Simulation summary

Calculations on Mg₄(CN₂)₃Cl₂ (P3̄m1) with HSE yield a theoretical band gap of 5.38 eV.

Calculations on ScMg17Ge9 (I-4m2) with r²SCAN yield an atomic volume of 21.6 Å³/atom.

Calculations on the (202̄1) facet of ZrMoC₂ (P6₃/mmc) with r²SCAN yield a surface energy per unit area of 2.82 J m⁻².

With r²SCAN, we obtain for the (101) facet of YHf₂Re₆ (Cmcm) a surface energy per unit area of 2.90 J m⁻².

With r2SCAN+rVV10, we obtain for the (110) facet of ZnTiN₂ (zinc titanium nitride) (Cc) (remark: may be polar) a surface energy per unit area of 1.85 J m⁻².

Calculations on TlBa₇V₁₆O₄₀(SeO₃)₈ (Pm) with r²SCAN yield a formation enthalpy of -2.25 eV atom⁻¹.

Calculations on NdScNi (Pnma) with BEEF-vdW (remark: 4f moments left out) yield a magnetic moment per atom of 0.00 μB/atom.

Calculations on the (112) facet of La₂Mo₃S₁₂ (P4̄2₁m) with r²SCAN (remark: perhaps lowered by a distortion) yield a surface energy per unit area of 0.25 J m⁻².